Simulation summary

Crystal & Case & Method & Remark & Thermochemical threshold energy at 0 K [eV] \\
\hline
gas-phase electron-impact dissociative ionization e + AlCl2(OH2) → AlCl(OH2)⁺ + Cl + 2e & - & r²SCAN-D4//ωB97X-D3(BJ) & not checked against measurements & 11.15 \\
the gas-phase dissociative ionization e⁻ + AlF3(PMe3) → AlF2(PMe3)⁺ + F + 2 e⁻ & - & B2GP-PLYP-D3(BJ)//ωB97X-D3(BJ) & not checked against measurements & 12.62 \\
Cl⁻ production by DEA to gas-phase InHFCl with InHF as the neutral fragment & - & ωB97M-V//ωB97X-D3(BJ) & not checked against measurements & 0.35 \\
gas-phase dissociative ionization e⁻ + SeH(OtBu) → Se(OtBu) + H⁺ + 2 e⁻ & - & CCSD(T)//ωB97X-D3(BJ) & not checked against measurements & 16.54 \\
dipolar dissociation (DD) channel e⁻ + SiH$_2$ClBr → Cl⁻ + [SiH$_2$Br]⁺ + e⁻ (gas phase) & - & B2GP-PLYP-D3(BJ)//ωB97X-D3(BJ) & not checked against measurements & 8.81 \\
the gas-phase dissociative electron attachment e⁻ + ZnEt(SMe) → Zn(SMe) + C2H5⁻ & - & ωB97M-V//ωB97X-D3(BJ) & not checked against measurements & 3.08 \\
dissociative electron capture by gaseous Ir(SiH$_3$)(CO)$_2$ to form the Ir(CO)$_2$⁻ anion and neutral SiH$_3$ & - & CCSD(T)//ωB97X-D3(BJ) & not checked against measurements & 0.76 \\
gas-phase dissociative electron attachment e⁻ + Si(OH)2(OMe) → Si(OH)(OMe) + OH⁻ & - & ωB97M-V//ωB97X-D3(BJ) & not checked against measurements & 1.50 \\
electron-induced loss of a singly charged chlorine cation from gas-phase RuOCl$_2$ leaving neutral RuOCl and 2 free electrons & - & ωB97M-V//ωB97X-D3(BJ) & not checked against measurements; a ground state's spin is unsure & 16.46 \\
gas-phase electron-impact dissociative ionization RuCl2(CO)3 + e⁻ → CO⁺ + RuCl2(CO)2 + 2e⁻ & - & ωB97M-V//ωB97X-D3(BJ) & not checked against measurements & 15.45 \\
the gas-phase dissociative ionization e⁻ + InH2(NHMe) → InH(NHMe)⁺ + H + 2 e⁻ & - & PBE0-D3(BJ)//ωB97X-D3(BJ) & not checked against measurements & 9.47 \\
gas-phase electron-impact dissociative ionization e + SnCl$_2$(CO) → SnCl$_2$⁺ + CO + 2e & - & ωB97M-V//ωB97X-D3(BJ) & not checked against measurements & 10.11 \\
gas-phase electron-impact dissociative ionization e + HfBr$_3$ → HfBr$_2$⁺ + Br + 2e & - & ωB97M-V//ωB97X-D3(BJ) & not checked against measurements & 11.85 \\
gas-phase dissociative ionization e⁻ + TiF4(NHMe2) → TiF3(NHMe2) + F⁺ + 2 e⁻ & - & ωB97M-V//ωB97X-D3(BJ) & not checked against measurements & 22.72 \\
gas-phase dissociative ionization e⁻ + AlMe(SiH3) → Al(SiH3) + CH3⁺ + 2 e⁻ & - & r²SCAN-D4//ωB97X-D3(BJ) & not checked against measurements & 12.37 \\
gas-phase dissociative electron attachment e⁻ + SiF2(OEt) → SiF(OEt) + F⁻ & - & B2GP-PLYP-D3(BJ)//ωB97X-D3(BJ) & not checked against measurements & 1.15 \\
gas-phase dissociative ionization e⁻ + Ir(C5Me5)(C2H4) → Ir(C2H4) + C5Me5⁺ + 2 e⁻ & - & r²SCAN-D4//ωB97X-D3(BJ) & not checked against measurements & 10.59 \\
dissociative electron capture by gaseous CFClBrI to give CClBrI⁻ and atomic fluorine & - & r²SCAN-D4//ωB97X-D3(BJ) & not checked against measurements & 2.04 \\
gas-phase dissociative ionization e⁻ + RhCp(CO)(OH2) → RhCp(OH2)⁺ + CO + 2 e⁻ & - & ωB97M-V//ωB97X-D3(BJ) & not checked against measurements & 7.74 \\
gas-phase dissociative ionization e⁻ + AlMe(nPr) → Al(nPr)⁺ + CH3 + 2 e⁻ & - & CCSD(T)//ωB97X-D3(BJ) & not checked against measurements & 9.31 \\
gas-phase dissociative ionization e⁻ + Nb(NtBu)(OH) → Nb(OH)⁺ + NtBu + 2 e⁻ & - & PBE0-D3(BJ)//ωB97X-D3(BJ) & not checked against measurements; a ground state's spin is unsure & 11.75 \\
dissociative electron capture by gaseous GeOCl to give GeO⁻ and atomic chlorine & - & PBE0-D3(BJ)//ωB97X-D3(BJ) & not checked against measurements & 1.26 \\
the gas-phase dissociative electron attachment e⁻ + Mo(iPrCp)H → MoH⁻ + iPrCp & - & B2GP-PLYP-D3(BJ)//ωB97X-D3(BJ) & not checked against measurements; a ground state's spin is unsure; spin-contaminated & 2.96 \\
the gas-phase dissociative electron attachment e⁻ + HfCp2(OH)2 → HfCp2(OH)⁻ + OH & - & r²SCAN-D4//ωB97X-D3(BJ) & not checked against measurements & 4.71 \\
electron-induced heterolytic cleavage HfCl$_3$(NSi$_2$H$_6$) → HfCl$_2$(NSi$_2$H$_6$)⁺ + Cl⁻ with isomerization of the cation in the gas phase & - & B2GP-PLYP-D3(BJ)//ωB97X-D3(BJ) & not checked against measurements & 8.03 \\
gas-phase dissociative ionization e⁻ + AlMe(OSiH3) → Al(OSiH3)⁺ + CH3 + 2 e⁻ & - & r²SCAN-D4//ωB97X-D3(BJ) & not checked against measurements & 10.18 \\
gas-phase dissociative ionization e⁻ + Ru(CO)3(NMe3) → Ru(CO)2(NMe3)⁺ (rearranged) + CO + 2 e⁻ & - & ωB97M-V//ωB97X-D3(BJ) & not checked against measurements; far from the other functionals & 7.61 \\
gas-phase dissociative electron attachment e⁻ + TaO(OMe) → Ta(OMe) + O⁻ & - & PBE0-D3(BJ)//ωB97X-D3(BJ) & not checked against measurements & 6.71 \\
gas-phase dissociative electron attachment e⁻ + c-C3H6 → C3H5 (SMILES [CH]1CC1) + H⁻ & parent molecule: cyclopropane & ωB97M-V//ωB97X-D3(BJ) & not checked against measurements & 3.85 \\
gas-phase reaction e + AlH(NH$_2$)$_2$ → NH$_2$⁺ + AlH(NH$_2$) + 2e & - & r²SCAN-D4//ωB97X-D3(BJ) & not checked against measurements & 15.42 \\
electron-induced heterolytic cleavage RuS$_3$ → RuS$_2$⁺ + S⁻ with isomerization of the cation in the gas phase & - & r²SCAN-D4//ωB97X-D3(BJ) & not checked against measurements; the double hybrid and the other functionals disagree & 10.29 \\
the gas-phase dissociative ionization e⁻ + PbH3 → PbH2 + H⁺ + 2 e⁻ & - & r²SCAN-D4//ωB97X-D3(BJ) & not checked against measurements & 15.04 \\